Simulation summary

Within rev-vdW-DF2, GeWS2Te2 (P3m1) is found to have a V/N of 23 Å^3/atom.